Calculated properties

Q: What does DFT-r2SCAN give for rhombohedral Pb3SnO6 (R-3, #148) (3 GPa)?
A: The mean atomic volume is 14 Å3/atom.